Sr2PtSe (R-3m) by PBEsol → elastic constant C13 36.31 GPa, elastic constant C33 71.04 GPa, elastic constant C44 35.77 GPa, Poisson's ratio (Hill average) 0.277, longitudinal speed of sound in a polycrystal 3.516 km/s, transverse speed of sound in a polycrystal 1.953 km/s
ThOsH6 (R-3m) by HSE06 → elastic constant C13 62.40 GPa, elastic constant C33 163.2 GPa, elastic constant C44 52.78 GPa, Poisson's ratio (Hill average) 0.253, longitudinal speed of sound in a polycrystal 4.366 km/s, transverse speed of sound in a polycrystal 2.510 km/s
AgCd2AlSe4 (I-42m) by N12 → elastic constant C13 44.73 GPa, elastic constant C33 63.48 GPa, elastic constant C44 24.91 GPa, Poisson's ratio (Hill average) 0.345, longitudinal speed of sound in a polycrystal 3.769 km/s, transverse speed of sound in a polycrystal 1.832 km/s
WTa2Pt (P4/mmm) by LDA → elastic constant C13 249.7 GPa, elastic constant C33 349.6 GPa, elastic constant C44 114.6 GPa, Poisson's ratio (Hill average) 0.357, longitudinal speed of sound in a polycrystal 4.553 km/s, transverse speed of sound in a polycrystal 2.149 km/s
YScSe2 (P4/mmm) by PBEsol → elastic constant C13 20.65 GPa, elastic constant C33 222.6 GPa, elastic constant C44 16.57 GPa, Drude plasma energy (mean over directions) 6.133 eV, Drude plasma energy (in the basal plane) 6.133 eV, Drude plasma energy (along c) 6.131 eV
YTi2 (R-3m) by PBEsol → elastic constant C13 42.72 GPa, elastic constant C33 138.0 GPa, elastic constant C44 35.09 GPa, Drude plasma energy (mean over directions) 3.587 eV, Drude plasma energy (in the basal plane) 3.851 eV, resistivity times mean free path, ρλ (mean over directions) 11.27 10⁻¹⁶ Ω m²
SrMgTe2 (R-3m) by LDA → elastic constant C13 31.35 GPa, elastic constant C33 76.70 GPa, elastic constant C44 31.11 GPa, Poisson's ratio (Hill average) 0.263, longitudinal speed of sound in a polycrystal 3.983 km/s, transverse speed of sound in a polycrystal 2.260 km/s
MgY2Ag (P4/mmm) by PBEsol → elastic constant C13 40.74 GPa, elastic constant C33 68.44 GPa, elastic constant C44 35.71 GPa, Drude plasma energy (mean over directions) 3.121 eV, Drude plasma energy (in the basal plane) 3.255 eV, Drude plasma energy (along c) 2.836 eV
ScPt2Cu (I4/mmm) by HSE06 → elastic constant C13 147.9 GPa, elastic constant C33 237.8 GPa, elastic constant C44 88.74 GPa, Poisson's ratio (Hill average) 0.319, longitudinal speed of sound in a polycrystal 4.466 km/s, transverse speed of sound in a polycrystal 2.302 km/s
CsLiCdS2 (I-4m2) by PBEsol → elastic constant C13 15.71 GPa, elastic constant C33 41.54 GPa, elastic constant C44 13.31 GPa, Poisson's ratio (Hill average) 0.248, longitudinal speed of sound in a polycrystal 3.452 km/s, transverse speed of sound in a polycrystal 1.998 km/s
SrAu2Sn (R-3m) by PBEsol → elastic constant C13 38.50 GPa, elastic constant C33 48.27 GPa, elastic constant C44 21.20 GPa, Drude plasma energy (mean over directions) 5.480 eV, Drude plasma energy (in the basal plane) 6.415 eV, resistivity times mean free path, ρλ (mean over directions) 14.36 10⁻¹⁶ Ω m²
AuRhO2 (P6_3/mmc) by PBEsol → elastic constant C13 165.8 GPa, elastic constant C33 379.7 GPa, elastic constant C44 32.22 GPa, Poisson's ratio (Hill average) 0.381, longitudinal speed of sound in a polycrystal 4.848 km/s, transverse speed of sound in a polycrystal 2.123 km/s
Ca2PtH4 (I4/mmm) by BEEF-vdW → elastic constant C13 23.85 GPa, elastic constant C33 104.1 GPa, elastic constant C44 23.38 GPa, Poisson's ratio (Hill average) 0.240, longitudinal speed of sound in a polycrystal 4.078 km/s, transverse speed of sound in a polycrystal 2.385 km/s
YAuP (P-6m2) by HSE06 → elastic constant C13 62.72 GPa, elastic constant C33 140.6 GPa, elastic constant C44 57.61 GPa, Poisson's ratio (Hill average) 0.317, longitudinal speed of sound in a polycrystal 4.424 km/s, transverse speed of sound in a polycrystal 2.288 km/s
Hf2Mn (I4/mmm) by PBEsol → elastic constant C13 88.45 GPa, elastic constant C33 212.2 GPa, elastic constant C44 13.82 GPa, Poisson's ratio (Hill average) 0.390, longitudinal speed of sound in a polycrystal 3.683 km/s, transverse speed of sound in a polycrystal 1.562 km/s
Co5Al4Si (P4/mmm) by PBEsol → elastic constant C13 162.3 GPa, elastic constant C33 254.9 GPa, elastic constant C44 145.8 GPa, largest spin moment on one atom 0.462 μB, Poisson's ratio (Hill average) 0.275, longitudinal speed of sound in a polycrystal 7.263 km/s
NaPtO6I (P312) by PBEsol → elastic constant C13 21.64 GPa, elastic constant C33 43.76 GPa, elastic constant C44 16.67 GPa, Poisson's ratio (Hill average) 0.278, longitudinal speed of sound in a polycrystal 4.144 km/s, transverse speed of sound in a polycrystal 2.296 km/s
ZrIn2Zn (I4/mmm) by HSE06 → elastic constant C13 49.34 GPa, elastic constant C33 158.6 GPa, elastic constant C44 57.30 GPa, Poisson's ratio (Hill average) 0.236, longitudinal speed of sound in a polycrystal 4.588 km/s, transverse speed of sound in a polycrystal 2.697 km/s
B2NP (I-42d) by GFN1-xTB (tight binding) → elastic constant C13 138.8 GPa, elastic constant C33 442.6 GPa, elastic constant C44 242.9 GPa, Poisson's ratio (Hill average) 0.171, Vickers hardness (empirical estimate) 30.99 GPa, longitudinal speed of sound in a polycrystal 12.74 km/s
CdCu2SiSe4 (I-42m) by LDA → elastic constant C13 62.80 GPa, elastic constant C33 93.39 GPa, elastic constant C44 37.78 GPa, Poisson's ratio (Hill average) 0.336, longitudinal speed of sound in a polycrystal 4.462 km/s, transverse speed of sound in a polycrystal 2.220 km/s
MgWRh2 (P4/mmm) by HSE06 → elastic constant C13 130.1 GPa, elastic constant C33 235.4 GPa, elastic constant C44 123.2 GPa, Poisson's ratio (Hill average) 0.263, longitudinal speed of sound in a polycrystal 5.254 km/s, transverse speed of sound in a polycrystal 2.980 km/s
Mo2CuRh (I4/mmm) by PBEsol → elastic constant C13 193.6 GPa, elastic constant C33 379.1 GPa, elastic constant C44 124.4 GPa, Drude plasma energy (mean over directions) 5.584 eV, Drude plasma energy (in the basal plane) 5.968 eV, Drude plasma energy (along c) 4.723 eV
ScAgAl (P-6m2) by PBEsol → elastic constant C13 55.28 GPa, elastic constant C33 118.8 GPa, elastic constant C44 48.63 GPa, Drude plasma energy (mean over directions) 5.036 eV, Drude plasma energy (in the basal plane) 4.151 eV, Drude plasma energy (along c) 6.452 eV
Ba2AlO3Br (P4/nmm) by PBEsol → elastic constant C13 17.55 GPa, elastic constant C33 23.34 GPa, elastic constant C44 18.85 GPa, Poisson's ratio (Hill average) 0.200, longitudinal speed of sound in a polycrystal 3.610 km/s, transverse speed of sound in a polycrystal 2.210 km/s
Na2SrSnCl6 (R3) by PBEsol+D3 (remark: doubtful: it relaxed to a cell whose proportions differ from the given one's by over 8%) → elastic constant C13 18.03 GPa, elastic constant C33 20.51 GPa, elastic constant C44 7.37 GPa, Poisson's ratio (Hill average) 0.367, longitudinal speed of sound in a polycrystal 3.279 km/s, transverse speed of sound in a polycrystal 1.503 km/s
IrAlCu2 (P4mm) by PBEsol → elastic constant C13 165.7 GPa, elastic constant C33 267.2 GPa, elastic constant C44 117.3 GPa, Drude plasma energy (mean over directions) 5.130 eV, Drude plasma energy (in the basal plane) 5.751 eV, Drude plasma energy (along c) 3.579 eV
CsNaSe (P-6m2) by vdW-DF3-opt1 → elastic constant C13 7.44 GPa, elastic constant C33 27.61 GPa, elastic constant C44 7.96 GPa, Poisson's ratio (Hill average) 0.279, longitudinal speed of sound in a polycrystal 2.927 km/s, transverse speed of sound in a polycrystal 1.619 km/s
Ba2Ca2As2O (I4/mmm) by PBEsol → elastic constant C13 22.11 GPa, elastic constant C33 86.36 GPa, elastic constant C44 23.20 GPa, Poisson's ratio (Hill average) 0.229, longitudinal speed of sound in a polycrystal 4.441 km/s, transverse speed of sound in a polycrystal 2.633 km/s
Fe2Pd3Au (P4/mmm) by PBEsol → elastic constant C13 158.9 GPa, elastic constant C33 253.5 GPa, elastic constant C44 85.63 GPa, largest spin moment on one atom 3.009 μB, Poisson's ratio (Hill average) 0.340, longitudinal speed of sound in a polycrystal 4.768 km/s
InAl4Sb3As2 (I-4m2) by LDA → elastic constant C13 45.91 GPa, elastic constant C33 86.81 GPa, elastic constant C44 39.85 GPa, Poisson's ratio (Hill average) 0.279, Vickers hardness (empirical estimate) 4.691 GPa, longitudinal speed of sound in a polycrystal 4.742 km/s
Cu2CaSiSe4 (I-42m) by PBEsol → elastic constant C13 53.21 GPa, elastic constant C33 49.18 GPa, elastic constant C44 10.08 GPa, Poisson's ratio (Hill average) 0.420, longitudinal speed of sound in a polycrystal 3.828 km/s, transverse speed of sound in a polycrystal 1.422 km/s
Hf2N2S (I4/mmm) by HSE06 → elastic constant C13 101.0 GPa, elastic constant C33 259.4 GPa, elastic constant C44 9.44 GPa, Poisson's ratio (Hill average) 0.385